First-principles data

amorphous TiB$_2$ with one Ti atom replaced by Re, mean value over the sites sampled by PBEsol on r2SCAN geometries (remark: not checked against measurements; a learned potential made the glass; sites were chosen for an easy hop of the host's atom) -> ΔE‡ for the hop into a neighboring Ti vacancy 2.34 eV
amorphous Ti$_{35}$Al$_{15}$N$_{50}$ with one Ti atom replaced by Sb, mean value over the sites sampled by RPBE on r2SCAN geometries (remark: not checked against measurements; a learned potential made the glass; some hops don't start from their lowest state; only 2 sites gave a value; sites were chosen for an easy hop of the host's atom) -> ΔE‡ for the hop into a neighboring Ti vacancy 0.20 eV